Computed values

[PET-OMAD-S+D3(BJ) (machine-learned potential)] trigonal Zn5MgSe3Te3 (space group P3m1): volume per atom = 25.0 Å^3/atom
[PET-OMAD-S (machine-learned potential)] hexagonal ordered Ta0.25Nb0.75N (space group P-6m2), +0.75% axial strain in the [0001] direction: volume per atom = 10.7 Å^3/atom
[DFT-PBEsol] tetragonal distrontium rhodate (space group I4/mmm), external pressure of 5 GPa: volume per atom = 13.0 Å^3/atom
[CHGNet 0.3.0 (machine-learned potential)] tetragonal Ti2La3N3O4 (space group I-4m2), -3% (001) biaxial strain: volume per atom = 13.1 Å^3/atom